Calculated properties

IrPt4Pd3 (C2/m), Ag(Pd) defect (next to 4 Pd and 8 Pt), 1 in every 12 substituted
functional: r²SCAN+D3(BJ)-ATM
remark: doubtful: it includes the strain energy of another functional's geometry
substitution energy: 0.1 eV